Ra4PtSe3 (P4/mmm); r²SCAN; electronic contribution to the dielectric constant 5.83
PbLuInS4 (Pnma); r²SCAN; electronic contribution to the dielectric constant 8.16; minimum optical phonon frequency at q = 0 21 cm⁻¹; maximum zone-center phonon frequency with LO-TO splitting 332 cm⁻¹; mean polar phonon frequency 34 cm⁻¹
Li2ZrTe3 (C2/m); r²SCAN; electronic contribution to the dielectric constant 10.80; lowest optic-mode frequency ω_opt,min 40 cm⁻¹; maximum zone-center phonon frequency with LO-TO splitting 280 cm⁻¹; highest principal index of refraction 3.47; largest principal component of the Born dynamical charge on zirconium 7.10 e
LuSBr (Pmmn); r²SCAN; electronic contribution to the dielectric constant 4.44
Ca4Ga3Al3O12Te (P-43n); r²SCAN; electronic contribution to the dielectric constant 2.97; minimum optical phonon frequency at q = 0 43 cm⁻¹; maximum zone-center phonon frequency with LO-TO splitting 888 cm⁻¹; mean polar phonon frequency 92 cm⁻¹
TlF-II; r²SCAN; electronic contribution to the dielectric constant 4.45
SrPb3O6 (R3); r²SCAN; electronic contribution to the dielectric constant 6.86; minimum optical phonon frequency at q = 0 84 cm⁻¹; maximum zone-center phonon frequency with LO-TO splitting 600 cm⁻¹; mean polar phonon frequency 147 cm⁻¹
ScAl3O6 (Cm); r²SCAN; electronic contribution to the dielectric constant 3.28; minimum optical phonon frequency at q = 0 149 cm⁻¹; maximum zone-center phonon frequency with LO-TO splitting 929 cm⁻¹
thenardite-type Cd2SiO4; r²SCAN; electronic contribution to the dielectric constant 3.68; minimum optical phonon frequency at q = 0 72 cm⁻¹; maximum zone-center phonon frequency with LO-TO splitting 971 cm⁻¹
CdGe2S4 (I-4); r²SCAN; electronic contribution to the dielectric constant 7.89
Bi2O2(TeO3) (Cmc21); r²SCAN; electronic contribution to the dielectric constant 5.73
ilmenite-type ZnSiO3; r²SCAN; electronic contribution to the dielectric constant 3.53
LiPaN2 (I41/amd); r²SCAN; electronic contribution to the dielectric constant 7.52; minimum optical phonon frequency at q = 0 129 cm⁻¹; maximum zone-center phonon frequency with LO-TO splitting 735 cm⁻¹; lowest IR-active phonon frequency 214 cm⁻¹; static birefringence 1.15
HoOBr (P4/nmm); r²SCAN; electronic contribution to the dielectric constant 3.90
Ti(SCN)2Cl2 (P-1); r²SCAN; electronic contribution to the dielectric constant 4.51
LiBF4 (Pmn21); r²SCAN; electronic contribution to the dielectric constant 1.87; lowest optic-mode frequency ω_opt,min 94 cm⁻¹; maximum zone-center phonon frequency with LO-TO splitting 1221 cm⁻¹; in-phase vibration frequency of Li and its periodic replicas 312 cm⁻¹
Mg2TiSiO6 (R-3); HSE; electronic contribution to the dielectric constant 3.54; minimum optical phonon frequency at q = 0 146 cm⁻¹; maximum zone-center phonon frequency with LO-TO splitting 905 cm⁻¹
Zn7BeSi4O16 (P2); r²SCAN; electronic contribution to the dielectric constant 3.20; minimum optical phonon frequency at q = 0 100 cm⁻¹; maximum zone-center phonon frequency with LO-TO splitting 1021 cm⁻¹
Al2SeS4 (I4/m); r²SCAN; electronic contribution to the dielectric constant 6.96
TaOCl2 (C2/m); HSE; electronic contribution to the dielectric constant 3.89; minimum optical phonon frequency at q = 0 61 cm⁻¹; maximum zone-center phonon frequency with LO-TO splitting 860 cm⁻¹; largest principal component of the Born dynamical charge on tantalum 8.97 e; highest principal index of refraction 2.21
NaBi(IO3)4 (P21212); r²SCAN; electronic contribution to the dielectric constant 4.55
Bi2GaReO8 (Amm2); r²SCAN; electronic contribution to the dielectric constant 3.74; minimum optical phonon frequency at q = 0 -99 cm⁻¹; maximum zone-center phonon frequency with LO-TO splitting 993 cm⁻¹
NaNbS2 (P63/mmc); r²SCAN; electronic contribution to the dielectric constant 10.65; minimum optical phonon frequency at q = 0 55 cm⁻¹; maximum zone-center phonon frequency with LO-TO splitting 417 cm⁻¹
LiPbLaCl6 (P3); r²SCAN; electronic contribution to the dielectric constant 4.03
AlB2P3O12 (C2); r²SCAN; electronic contribution to the dielectric constant 2.58; minimum optical phonon frequency at q = 0 80 cm⁻¹; maximum zone-center phonon frequency with LO-TO splitting 1286 cm⁻¹
Ca3PN (R-3c); r²SCAN; electronic contribution to the dielectric constant 6.82; minimum optical phonon frequency at q = 0 -14 cm⁻¹; maximum zone-center phonon frequency with LO-TO splitting 495 cm⁻¹
Sn3SeS2 (P21/c); r²SCAN; electronic contribution to the dielectric constant 11.87; minimum optical phonon frequency at q = 0 36 cm⁻¹; maximum zone-center phonon frequency with LO-TO splitting 283 cm⁻¹
Pb4B5P5O24 (C2); r²SCAN; electronic contribution to the dielectric constant 3.06; minimum optical phonon frequency at q = 0 -24 cm⁻¹; maximum zone-center phonon frequency with LO-TO splitting 1318 cm⁻¹
K2Be(CO3)2 (C2); r²SCAN; electronic contribution to the dielectric constant 2.21; lowest optic-mode frequency ω_opt,min 75 cm⁻¹; maximum zone-center phonon frequency with LO-TO splitting 1616 cm⁻¹; inverse effective dielectric constant (1/ε_∞ − 1/ε_0) 0.263
Ba2HgO3 (P-6m2); r²SCAN; electronic contribution to the dielectric constant 3.83
YP2O6F (C2); LDA; electronic contribution to the dielectric constant 2.68; minimum optical phonon frequency at q = 0 -28 cm⁻¹; maximum zone-center phonon frequency with LO-TO splitting 1326 cm⁻¹
BaSb2O6 (P-31m); r²SCAN; electronic contribution to the dielectric constant 3.24; minimum optical phonon frequency at q = 0 92 cm⁻¹; maximum zone-center phonon frequency with LO-TO splitting 681 cm⁻¹